Compound; System; Functional; Ga-O bond length of the newly formed bond in the product [Å]
β-Ga2O3(010), hydroxylated, terminal OH 5.8 nm⁻², bridging OH 5.8 nm⁻²; reaction O-H* + GaMe2Cl → O-GaMeCl* + CH4 (first ligand exchange), lateral cell area of 1.37 nm²; r²SCAN+rVV10; 1.91